DFT results

Q: What does r2SCAN give for the (001) surface of MoSi2-type Ti2Zn [I4/mmm]?
A: The adsorption energy of H by r2SCAN is -0.98 eV, the adsorption energy of S by r2SCAN is -4.42 eV and the adsorption energy of H less that of S by r2SCAN is 3.45 eV.